Task: estimate the PET-OMat-S (machine-learned potential) result for Rb<sub>2</sub>TiBrCl<sub>5</sub> (space group I4mm) (+1.5% [110] uniaxial strain).
Answer: energy relative to the unstrained structure 0.208 meV atom⁻¹ and uniaxial stress (tension positive) 0.145 GPa

Q: What does PET-OMat-S (machine-learned potential) give for CaY2Pt3 (space group P4/mmm)?
A: The volume per atom is 22 Å^3/atom.

Q: What does GGA-PBEsol give for CuPt-ordered Ga2PAs (space group R3m) (at 1 GPa)?
A: The m<sub>h</sub>* (harmonic average over directions) is 0.147 mₑ.

Task: estimate the r²SCAN result for LaAu6Si2 (space group P4/mmm).
Answer: formation enthalpy -0.4 eV/atom

Q: What does HSE give for the Mn-Co-Fe-Ni compound Mn<sub>3</sub>CoFe<sub>6</sub>Ni<sub>6</sub> (space group I4mm) (+1.5% [001] uniaxial strain)?
A: The electronic DOS in a window of about ±0.4 eV centered on the Fermi energy is 0.281 states/eV per atom, the spin polarisation of the electronic states near the Fermi level is -34.96 % and the largest on-site spin moment is 3.797 Bohr magnetons.

Q: What does GGA-PBEsol give for In<sub>2</sub>Al<sub>4</sub>AsPSb<sub>4</sub> (space group Cm)?
A: The formation enthalpy is -0.1 eV/atom.

Task: estimate the GGA-PBEsol result for the Co-Cu-Fe-Ni compound Co<sub>6</sub>Cu<sub>2</sub>FeNi (space group Amm2).
Answer: formation enthalpy 0.0 eV/atom

Task: estimate the HSE result for Li<sub>3</sub>ScAs<sub>2</sub> (lithium scandium arsenide) (space group P-3m1).
Answer: formation enthalpy -1.1 eV/atom

Task: estimate the r²SCAN result for Ga2Al3BAs6 (space group Cm) (-1.2% biaxial strain in the (010) plane).
Answer: distance from arsenic to the furthest atom in its first coordination sphere 2.511 Å and strain component in the direction normal to (010) 0.700 %

Q: What does r²SCAN give for Co<sub>2</sub>O<sub>3</sub> (cobalt oxide) (space group Ia-3) (remark: without LO-TO splitting)?
A: The highest-frequency Γ mode without LO–TO splitting is 725 cm⁻¹.

Task: estimate the PBE0-1/3 result for Pb<sub>2</sub>LiCuS<sub>2</sub>F<sub>2</sub> (space group P-4m2).
Answer: calculated direct gap E<sub>g</sub>,dir 3.252 eV

Task: estimate the ωB97X result for RbNa<sub>2</sub>Au<sub>3</sub>BiP (space group R3m).
Answer: calculated direct gap E<sub>g</sub>,dir 4.704 eV